Simulation summary

DFT-r2SCAN predicts that MgSnP14 (Pnma) has a B_0 of 25 GPa.